| Crystal | Space group | System | Method | Remark | Substitution energy E_sub [eV] |
|---|---|---|---|---|---|
| TiNbCN | R3m | Zr dopant on a Ti site (Zr_Ti), on 1 of 7 sublattice sites | SevenNet-0 (machine-learned potential) | - | 0.34 |
| Si2GeN4 | P1 | In substituting for Ge (site 2 of 4), 1 in 4 | r²SCAN | doubtful: it includes the strain energy of another functional's geometry | 3.38 |